Simulation summary

With DFT (PBE), we obtain for the (100) surface of D022 VAl3 in I4/mmm (3.8 Å film) a mean distance to the nearest neighbour of 2.659 Å, a distance between the film's outermost nuclei of 1.930 Å and a shortest distance between two atoms of 2.616 Å.
With DFT (PBEsol), we obtain for an ultrathin sheet of Bi2 S3 Sb2 Se1 Te2 a mean distance to the nearest neighbour of 2.771 Å, a height between the outermost atoms of 7.329 Å, a lattice constant a of 8.146 Å, a lattice constant b of 14.10 Å, a mean distance from Se to its 3 nearest neighbours of 2.834 Å and a mean distance from S to its 3 nearest neighbours of 2.707 Å.
With DFT (PBEsol), we obtain for the (112̄0) Mg2 Ni1 Sn2 Zn1 surface in R3m (d_slab = 4.4 Å) a mean distance to the nearest neighbour of 2.563 Å, a distance between the film's outermost nuclei of 2.525 Å and a shortest distance between two atoms of 2.495 Å.
Calculations on the (001) Pd4 Se1 surface in P4̄2₁c (d_slab = 11.3 Å) with DFT (PBEsol) yield a mean distance to the nearest neighbour of 2.445 Å, a distance between the film's outermost nuclei of 9.762 Å and a shortest distance between two atoms of 2.412 Å.
Calculations on the (001) In3 Ru1 surface in P4₂/mnm (d_slab = 10.8 Å) with r2SCAN meta-GGA yield a mean distance to the nearest neighbour of 2.678 Å, a distance between the film's outermost nuclei of 10.58 Å and a shortest distance between two atoms of 2.638 Å.
With r²SCAN+D3(BJ), we obtain for an ultrathin sheet of Hf1 S8 Sn3 in P3̄m1 (1L) a mean distance to the nearest neighbour of 2.565 Å, a height between the outermost atoms of 2.928 Å and a lattice constant a of 7.320 Å.
With DFT (PBE), we obtain for the (110) C1 N1 V2 surface in P4/mmm (d_slab = 4.1 Å) a mean distance to the nearest neighbour of 1.999 Å, a distance between the film's outermost nuclei of 2.200 Å and a shortest distance between two atoms of 1.963 Å.
With DFT (PBEsol), we obtain for the (010) C4 Mg3 Ni1 surface in Immm (d_slab = 6.5 Å) a mean distance to the nearest neighbour of 1.762 Å, a distance between the film's outermost nuclei of 5.475 Å and a shortest distance between two atoms of 1.290 Å.
With DFT (PBEsol), we obtain for the (110) fluorite-type NiSi₂ surface (d_slab = 11.5 Å) a mean distance to the nearest neighbour of 2.297 Å, a distance between the film's outermost nuclei of 9.549 Å and a shortest distance between two atoms of 2.257 Å.
With DFT (PBE), we obtain for the (100) Cd1 O3 Si1 surface in C2/m (d_slab = 6.7 Å) a mean distance to the nearest neighbour of 1.767 Å, a distance between the film's outermost nuclei of 6.128 Å and a shortest distance between two atoms of 1.630 Å.
With DFT (PBEsol), we obtain for the (100) surface of Al5P4As in I-4 (4.4 Å film) a mean distance to the nearest neighbour of 2.316 Å, a distance between the film's outermost nuclei of 3.114 Å and a shortest distance between two atoms of 2.271 Å.
With DFT (PBE), we obtain for the (112̄0) Hg1 Sb1 Te2 surface in P6̄m2 (d_slab = 10.3 Å) a mean distance to the nearest neighbour of 2.884 Å, a distance between the film's outermost nuclei of 6.541 Å and a shortest distance between two atoms of 2.778 Å.